First-principles data

According to r2SCAN meta-GGA, HfTi5N5 in C2/m, No. 12 has a net moment of 0.00 μB/atom.
At the r2SCAN meta-GGA level, Cs2RbScF6 in Fm-3m, No. 225 shows a net moment of 0.00 μB/atom.